First-principles data

BaCaZr2O6 (I-42m) | PBEsol | harmonic average of the effective mass of holes over crystal directions: 1.276 m0 | energy of mixing ΔE$_{mix}$ (reference states: BaZrO$_3$ and CaZrO$_3$, both in space group I4/mcm): 11.43 meV per atom
Sc4AlInN6 (Pm) | r2SCAN+D3(BJ)-ATM (remark: doubtful) | harmonic average of the effective mass of holes over crystal directions: 0.694 m0
AlInN$_5$ScY$_2$ (Imm2) | PBEsol | harmonic average of the effective mass of holes over crystal directions: 0.448 m0
Al$_4$As$_3$P (P$\bar{4}$3m) | RPBE | harmonic average of the effective mass of holes over crystal directions: 0.261 m0
O$_4$Pb$_3$Sn (I4mm), 2D slab, 2 ML | rev-vdW-DF2 | harmonic average of the effective mass of holes over crystal directions: 7.793 m0
Pb3BiSb5Te12, sheet | PBE | harmonic average of the effective mass of holes over crystal directions: 0.307 m0
MoO$_6$W (Pmc2$_1$), 2D slab, thickness 1 layer | PBE | harmonic average of the effective mass of holes over crystal directions: 1.192 m0
Cs$_2$GeI$_6$Pb (P4/m) | revPBE+D3(BJ) | harmonic average of the effective mass of holes over crystal directions: 0.154 m0